When the etch step (*O)3Si(CH3) + HF(g) + H2O(g) → (*O)2SiF(CH3) + *OH + H2O(g) (HF breaking the Si-O back bond, with H2O as the proton's relay) on a-SiO₂ with a surface Si-CH₃ concentration of 4.1 × 10¹⁴ cm⁻² (at the Si that starts bonded to O at 1.62, O at 1.64, O at 1.67 and C at 1.85 Å, whose 1.62 Å bond breaks, 1.45 nm² cell) is calculated with r²SCAN+rVV10 (remark: may include the release of crowding strain; one patch of a glass that a learned potential made; one site of one small amorphous model), the calculated thin-slab band gap including surface states after the reaction step and removal of any gaseous product is 5.73 eV.